DFT results

EV93 run on SSe5W3 (space group P3m1, #156) finished: density of states within about 0.2 eV of the Fermi level = 0.404 states/eV per atom
DFT-HSE06 run on AlCNb2 (space group R3m, #160) finished: density of states within about 0.2 eV of the Fermi level = 0.317 states/eV per atom, mean Fermi velocity = 6.032 10⁵ m/s
AM05 run on D022 Al3V finished: density of states within about 0.2 eV of the Fermi level = 0.252 states/eV per atom, mean Fermi velocity = 2.076 10⁵ m/s
WC run on Ag4Al (space group Immm), at 10 GPa finished: density of states within about 0.2 eV of the Fermi level = 0.231 states/eV per atom
GAM run on Al2GaIr2Ti3Zn (space group Amm2, #38) finished: density of states within about 0.2 eV of the Fermi level = 0.776 states/eV per atom
MS2 run on α-C2Y, +2% uniaxial strain along [110] finished: density of states within about 0.2 eV of the Fermi level = 0.255 states/eV per atom, mean Fermi velocity = 9.270 10⁵ m/s
DFT-PBEsol run on AsLaZn (space group P3m1, #156) finished: density of states within about 0.2 eV of the Fermi level = 0.149 states/eV per atom, shear modulus (Hill average) = 43.78 GPa, Young's modulus (Hill average) = 108.2 GPa, elastic constant C11 = 138.4 GPa, elastic constant C12 = 42.48 GPa, elastic constant C13 = 50.28 GPa
SCAN run on τ-MnAl (space group P4/mmm), -1.6% biaxial strain in the (110) plane finished: density of states within about 0.2 eV of the Fermi level = 0.497 states/eV per atom, mean Fermi velocity = 5.253 10⁵ m/s, spin polarisation near the Fermi level = -46.82 %, largest spin moment on one atom = 2.702 μB, energy relative to the unstrained cell = 3.271 meV/atom, mean in-plane stress, positive in tension = -3.443 GPa [experimental value: unstrained MnAl (τ, P4/mmm): ordered moment 1.94 μB (for Mn)]
DFT-PBEsol run on CoRhTa (space group C2/m, #12), -0.5% biaxial strain in the (001) plane finished: density of states within about 0.2 eV of the Fermi level = 0.751 states/eV per atom, energy relative to the unstrained cell = 0.940 meV/atom, mean in-plane stress, positive in tension = -2.308 GPa
DFT-r2SCAN run on CaMg2Pt3 (space group P4/mmm, #123) finished: density of states within about 0.2 eV of the Fermi level = 0.291 states/eV per atom
TM run on Ni2PSiY (space group I4mm, #107) finished: density of states within about 0.2 eV of the Fermi level = 0.424 states/eV per atom
DFT-HSE06 run on Au3B2Y (space group P6/mmm, #191) finished: density of states within about 0.2 eV of the Fermi level = 0.458 states/eV per atom
DFT-PBEsol run on Pd6SbZr (space group P4/mmm, #123) finished: density of states within about 0.2 eV of the Fermi level = 0.462 states/eV per atom, shear modulus (Hill average) = 66.93 GPa, Young's modulus (Hill average) = 179.1 GPa, elastic constant C11 = 280.0 GPa, elastic constant C12 = 119.1 GPa, elastic constant C13 = 149.5 GPa
MS-B86bl run on As2Os3 (space group P-3m1, #164), +1.5% shear strain between [0001] and [11-20] finished: density of states within about 0.2 eV of the Fermi level = 0.697 states/eV per atom, energy relative to the unstrained cell = 0.988 meV/atom, shear stress = 1.379 GPa
DFT-HSE06 run on SrHg3Ga (space group I4mm), +1.5% uniaxial strain along [100], other dimensions held finished: density of states within about 0.2 eV of the Fermi level = 0.382 states/eV per atom, energy relative to the unstrained cell = 1.413 meV/atom, uniaxial stress, positive in tension = 1.100 GPa
r2SCAN-L run on Ag2MgSc (space group Fm-3m, #225) finished: density of states within about 0.2 eV of the Fermi level = 0.697 states/eV per atom, mean Fermi velocity = 5.045 10⁵ m/s